Computed values

crystal, symmetry, method, ε_2^inter(3 eV), ε_2^inter(5 eV)
RhGa2Al6, P-62m, DFT (r2SCAN), 26, 5.1